DFT results

Crystal & Space group & Case & Theory & Remark & Result & expt. \\
\hline
Cl8 Cr1 Li5 & Cmmm & neutral V_Li (site 2 of 2), 28-atom supercell, referenced to the pure elements & r2SCAN & - & energy of formation 4.98 eV & - \\
Ba1 Ir4 La8 & C2/m & (110) surface plane, t_film = 8.2 Å & PBEsol & - & ⟨d_NN⟩ 2.773 Å; vertical distance between the film's topmost and bottommost nuclei 6.275 Å; smallest interatomic separation 2.682 Å & - \\
Ag1 Pt2 & P-3m1 & (10-10) surface plane, t_film = 11.9 Å & r2SCAN & - & ⟨d_NN⟩ 2.719 Å; vertical distance between the film's topmost and bottommost nuclei 10.50 Å; smallest interatomic separation 2.660 Å & - \\
Sc3In2AlN6 & Amm2 & Pb substituting for In (site 2 of 2), 25% Pb & r²SCAN+rVV10 & doubtful & total spin magnetic moment of the cell 0.332 μB; highest spin magnetic moment among all atomic sites 0.062 μB & - \\
Co1 Y3 & Pnma & (001) surface plane, t_film = 12.3 Å & HSE06 & - & calculated E_g 0.00 eV & bulk Co1 Y3 (Pnma): band gap 0 eV (a metal, no gap) \\
Ge1 Si1 Sn2 & Ama2 & (010) surface plane, d_slab = 12.1 Å, hydrogen termination & r2SCAN & doubtful: the cell's symmetry or starting geometry may have kept it from a lower structure & surface energy γ relative to the bulk crystal and gas-phase H₂ 0.519 J/m² & - \\
Mg1 S8 Sr3 Y3 & R-3m & neutral V_Sr, 30-atom supercell, referenced to the pure elements & r2SCAN & - & energy of formation 2.40 eV & - \\
Mg1 Mo1 O6 Te1 & P2₁2₁2 & 2D sheet, 1L & rVV10 & - & valence band maximum below the vacuum level 8.13 eV & - \\